1. ordered Mg0.5Zn0.5O (R-3m): rigid-ion Morse (force field) shear modulus (Hill average) 106.8 GPa, Young's modulus (Hill average) 267.1 GPa, energy relative to the Pmn21 structure -116.7 meV/atom
2. Ba2BiMn2Sb3 (I4mm), under biaxial strain of -1.5% in the (001) plane: PBE net magnetic moment 0.0 μB per atom
3. ordered MoS0.5Se1.5, 2D form, in-plane uniaxial ε = +2%, ⊥ shortest lattice translation: HSEsol (remark: doubtful) ionization potential 5.8 eV
4. SnReSe4 (P2/m), at 1 GPa: rev-vdW-DF2 lattice constant a 5.580 Å, lattice constant b 3.461 Å, lattice constant c 6.986 Å, density 7.664 g/cm³, mean distance to the nearest neighbour 2.548 Å, shortest distance from Re to its first shell of neighbours 2.482 Å